Simulation summary

formula; case; method; remark; stable charge across the gap of amorphous InGaZnO4 [e]
near-interface W_Ga plus H in an a-HfO2/a-InGaZnO4 stack; 1.4 Å from interface 1 on the amorphous InGaZnO4 side; r²SCAN; "one site in one model; shallow levels aren't counted; includes a wider rearrangement of the stack"; 4